When N on O's site in amorphous InGaZnO4 (cooled at 270 K/ps) (charge +1, as N bonded to an O, with O bonded to Ga at 1.83 Å, In at 2.23 Å, Zn at 2.44 Å, and N bonded to Zn at 1.92 Å, In at 2.19 Å) is calculated with r²SCAN (remark: a learned potential made the glass), the d_O-N is 1.548 Å, the highest harmonic frequency from a partial Hessian of the defect atoms only is 719 cm-1, the Bader charge on that O atom is -0.93 e and the Bader charge on that N atom is -0.81 e.